{"formula": "bare Ru(0001)", "case": "(1,3-cyclohexadiene)(p-cymene)ruthenium adsorbed on a full inhibitor layer of acetylacetone (enol) (bound by Hacac → C5H7O2* + ½ H2; 2.5 per nm²), less one molecule per cell,, 1.57 nm² cell, gas at 10 Pa", "xc": "transition-state theory on optB88-vdW//r2SCAN+rVV10", "remark": "not checked against measurements; with estimated vibrations", "log₁₀ of the equilibrium fractional surface coverage of the undissociated molecule at 250 °C, reactions excluded": -4.5}
{"formula": "a-SiO2 with an OH site density of 4.1 sites/nm²", "case": "tricarbonyl(cycloheptatriene)molybdenum adsorbed on a full inhibitor layer of acetic acid (bound by AcOH + OH* → C2H3O2* + H2O; 3.4 per nm²), 1.45 nm² slab cell, gas phase at 10 Pa", "xc": "transition-state theory on rev-vdW-DF2//r2SCAN+rVV10", "remark": "not checked against measurements; one patch of a glass that a learned potential made; the slab has a lower form; with estimated vibrations", "log₁₀ of the equilibrium fractional surface coverage of the undissociated molecule at 250 °C, reactions excluded": -8.7}
{"formula": "amorphous Al2O3 with 7.2 OH per nm²", "case": "MoO2Br2 adsorbed, 1.11 nm² cell, gas at 10 Pa", "xc": "transition-state theory on rev-vdW-DF2//r2SCAN+rVV10", "remark": "not checked against measurements; includes a surface proton's move; one patch of a glass that a learned potential made; the slab has a lower form", "log₁₀ of the equilibrium fractional surface coverage of the undissociated molecule at 250 °C, reactions excluded": -1.9}
{"formula": "bare Cu(111)", "case": "tetrakis(dimethylamido)hafnium adsorbed on a full inhibitor layer of ethanol (bound by EtOH → C2H5O* + ½ H2; 4.7 per nm²), 1.48 nm² cell, gas at 10 Pa", "xc": "transition-state theory on optB88-vdW//r2SCAN+rVV10", "remark": "not checked against measurements; with estimated vibrations", "log₁₀ of the equilibrium fractional surface coverage of the undissociated molecule at 250 °C, reactions excluded": -8.2}
{"formula": "amorphous Si3N4 with 4.3 NH2 and 4.3 NH per nm²", "case": "tetrakis(dimethylamido)hafnium adsorbed on a full inhibitor layer of butylamine (bound by BuNH2 → C4H11N*; 1.7 per nm²), less one molecule per cell,, 1.16 nm² cell, gas at 10 Pa", "xc": "transition-state theory on r2SCAN+rVV10", "remark": "not checked against measurements; one patch of a glass that a learned potential made; the slab has a lower form; with estimated vibrations", "log₁₀ of the equilibrium fractional surface coverage of the undissociated molecule at 250 °C, reactions excluded": -5.4}
{"formula": "hydroxylated m-HfO2(-111) (2.3 terminal OH/nm², 2.3 bridging OH/nm²)", "case": "HfCl4 adsorbed, 1.31 nm² slab cell, gas phase at 10 Pa", "xc": "transition-state theory on HSE06-D3(BJ)//r2SCAN+rVV10", "remark": "not checked against measurements", "log₁₀ of the equilibrium fractional surface coverage of the undissociated molecule at 250 °C, reactions excluded": 0.0}
{"formula": "TiN (100), bare", "case": "H2 adsorbed on a full inhibitor layer of bis(dimethylamino)dimethylsilane (bound by SiMe2(NMe2)2 → SiC4H12N* + C2H6N*; 1.1 per nm²), 1.78 nm² slab cell, gas phase at 10 Pa", "xc": "transition-state theory on rev-vdW-DF2//r2SCAN+rVV10", "remark": "r2SCAN+rVV10 missed its lab check on layers' densities and losses", "log₁₀ of the equilibrium fractional surface coverage of the undissociated molecule at 250 °C, reactions excluded": -10.7}
{"formula": "clean W(110) surface", "case": "(cyclopentadienyl)tris(dimethylamido)hafnium adsorbed on a full inhibitor layer of butyl(dimethylamino)dimethylsilane (bound by SiMe2(nBu)(NMe2) → SiC8H20N* + ½ H2; 2.0 per nm²), 1.48 nm² slab cell, gas phase at 10 Pa", "xc": "transition-state theory on rev-vdW-DF2//r2SCAN+rVV10", "remark": "not checked against measurements; with estimated vibrations", "log₁₀ of the equilibrium fractional surface coverage of the undissociated molecule at 250 °C, reactions excluded": -8.1}
{"formula": "clean Mo(110) surface", "case": "bis(ethylbenzene)molybdenum adsorbed on a full inhibitor layer of butanal (bound by butanal → C4H7O* + ½ H2; 5.9 per nm²), less one molecule per cell,, 1.54 nm² slab cell, gas phase at 10 Pa", "xc": "transition-state theory on rev-vdW-DF2//r2SCAN+rVV10", "remark": "not checked against measurements; with estimated vibrations", "log₁₀ of the equilibrium fractional surface coverage of the undissociated molecule at 250 °C, reactions excluded": -10.1}